Simulation summary

Task: estimate the r2SCAN+rVV10 result for FeGeAsO (P4/nmm).
Answer: formation energy -0.33 eV per atom

Q: What does r²SCAN give for Ru2Mg5La (#138)?
A: The formation energy is -0.13 eV per atom.

Task: estimate the r²SCAN result for GaAuMgCa (#38).
Answer: formation energy -0.58 eV per atom

Task: estimate the r2SCAN+U+rVV10 result for CsCuNiCl6 (C2).
Answer: formation energy -1.04 eV per atom

Task: estimate the r2SCAN+rVV10 result for Sm2NdTl3S6 (#12).
Answer: formation energy -1.70 eV per atom

Q: What does r²SCAN give for Al3AuLa (#107)?
A: The formation energy is -0.72 eV per atom.

Q: What does r²SCAN give for AgCuF3 (P4/mbm)?
A: The formation energy is -1.55 eV per atom.

Q: What does r²SCAN give for RhK3O3 (#2)?
A: The formation energy is -1.23 eV per atom.

Task: estimate the r2SCAN+rVV10 result for C14H8Br2O2 (#18).
Answer: formation energy -0.07 eV per atom

Task: estimate the r²SCAN result for ZnZr2N (#166).
Answer: formation energy -1.08 eV per atom

Task: estimate the r²SCAN result for SnPtTa6 (#200).
Answer: formation energy -0.22 eV per atom

Task: estimate the r²SCAN result for Ga2CoY5 (#55).
Answer: formation energy -0.39 eV per atom